Computed values

Compound, Space group, Case, Theory, Remark, Result
gallium antimonide (GaSb), -, Sb-site Si next to the Sb vacancy, hybrid DFT (HSE06), Si_Sb–v_Sb(-2) can rearrange into a lower defect; the host may rearrange around Si_Sb–v_Sb(-2); Si_Sb–v_Sb can rearrange into a lower defect, metastable charge-state transition level (1-/2-) referenced to the VBM 0.50 eV; metastable charge-state transition level (1-/2-) under the CBM 0.26 eV
Na3Mn2SbO6, C2/m, "(010) surface, ending in NaMn over 2 O, from the bulk band edges", r2SCAN+U, -, VBM depth below vacuum 3.9 eV
CrSeS, P2_1/m, -, r2SCAN+rVV10, -, layer thickness d (between outermost atomic centres) 2.88 Å; interlayer spacing in the crystal 5.50 Å; min. interlayer contact length 3.37 Å
La2ScAlO6, P21/c, Si on Al's site, r2SCAN with HSE06 band edges, further charges may be stable, emission linewidth at 300 K for hole capture by the 0 charge state 0.59 eV
BeSnAsP, I212121, O on P's site, r2SCAN with HSE06 band edges, further charges may be stable, charge-state transition level (1+/1-) referenced to the VBM 0.15 eV; charge-state transition level (1+/1-) under the CBM 1.22 eV; charge-state transition level (1-/2-) referenced to the VBM 1.21 eV; charge-state transition level (1-/2-) under the CBM 0.17 eV
copper magnesium tin telluride (Cu2MgSnTe4), P-42m, "(110) facet, MgSnTe2-terminated, with Cu2Te2 beneath and, on the other side, Cu2Te2-terminated, with MgSnTe2 beneath", r2SCAN+rVV10, -, average surface formation energy 0.51 J/m²; isotropic part of the mean tensile surface stress 0.5 N/m
lithium barium niobium nitride (Li3Ba2NbN4), C2/c, "(100) facet, Li-terminated, with Ba beneath", DFT (r2SCAN), -, outward shift δz of outer Li atoms with respect to mid-slab -0.23 Å
hexagonal La2O3, P-3m1, La-site Sr next to La-site Zr, hybrid DFT (HSE06), the host may rearrange around Sr_La–Zr_La(-1), total spin moment for q = -1 1 Bohr magnetons